First-principles data

r2SCAN predicts that magnesium beryllium arsenide (MgBe2As2) (space group No. 164) has a cell volume per atom of 16 Å³ per atom. HSE06 + SOC gives indium aluminum fluoride (In3AlF6) (space group No. 69) a S_a (undoped, 900 K) of -368 uV/K, a S_b (undoped, 900 K) of 430 uV/K and a Seebeck tensor component S_cc at 900 K without doping of -851 uV/K.